BaSrGeO₄ in P2₁2₁2₁, n-type carriers by r²SCAN with spin–orbit coupling → highest power factor over relaxation time (300 K) 2.6 ×10¹⁰ W/(m K² s), highest power factor over relaxation time (600 K) 7.2 ×10¹⁰ W/(m K² s), highest power factor over relaxation time (900 K) 13 ×10¹⁰ W/(m K² s)
ScZrNi₂Al₄ in Amm2 by r²SCAN → electron phonon coupling lambda 0.17, three lowest branches share of lambda 23 %, superconducting temperature 0.00 K, superconducting temperature anisotropic 0.00 K, Sommerfeld coefficient with phonon enhancement 5.7 mJ/(K² mol of formula units), states of both spins at Fermi level 0.26 per eV per atom
SnIrS in P2₁/c by r²SCAN with spin–orbit coupling (remark: The undoped crystal's own electrons and holes change the coefficient by 10 μV/K or more up to 10¹⁹ per cm³ at 600 K and up to 10¹⁹ at 900 K, and the second set's often at heavier doping and lower temperature too. Those values hang on the gap, and on giving electrons and holes the same relaxation time. r2SCAN usually makes a gap too narrow. HSE06 gives these bands a gap of 0.70 eV) → undoped Seebeck coefficient (300 K) 123 μV/K, undoped Seebeck coefficient (600 K) 78 μV/K, undoped Seebeck coefficient (900 K) 58 μV/K
GaRhF₆ in R3̄ by r²SCAN → static dielectric constant 5.5
Cu2SiTe3 in Cc by r²SCAN+rVV10 (remark: without LO-TO splitting) → highest zone-center phonon 359 cm-1
K3Nb3O6(BO3)2 in P31m, electrons by HSE06 with spin–orbit coupling → Seebeck coefficient at 300 K (doping 1e+18 per cm³) -459 μV/K, Seebeck coefficient at 300 K (doping 1e+19 per cm³) -266 μV/K, Seebeck coefficient at 300 K (doping 1e+20 per cm³) -108 μV/K, Seebeck coefficient at 300 K (doping 1e+21 per cm³) -35 μV/K
CrHfTaO6 in P42nm, at 300 K by r²SCAN+U → lattice thermal conductivity 12 W/(m K), isotopically pure lattice thermal conductivity 12 W/(m K), lattice thermal conductivity in 100 nm grains 6.4 W/(m K), lattice thermal diffusivity 4.3 mm²/s, isochoric heat capacity 2.71 MJ/(m³ K), heat capacity weighted anharmonic linewidth percent of frequency 1.6
VP₄ in C2/c, at 600 K by r²SCAN → cubic forces at classical thermal displacements percent of harmonic 21, four phonon percent of heat carrying phonons scattering 7, tunnelling percent of conductivity 2
BaPr2ZnO5 in I4/mcm by r²SCAN → volume 15.0 Å³/atom
C₁₈H₃₂MnN₂O₈P₂ in P1̄ by r²SCAN+rVV10 and HSE06 → electronic permittivity 2.59, ionic permittivity 1.13, refractive index 1.61, birefringence 0.189, reflectance below the gap 0.054, electronic polarisability 46.1 Å³ per formula unit
GeAs₂O₇ in P1̄, at 300 K by r²SCAN → frequency below which heat is carried in 100 nm grains (50%) 88 cm-1, frequency below which heat is carried in 100 nm grains (90%) 238 cm-1
Lu₃BiO₃ in C2/m by r²SCAN → nearest neighbours (Lu–O) 2.16 Å, nearest neighbours (Lu–Bi) 3.14 Å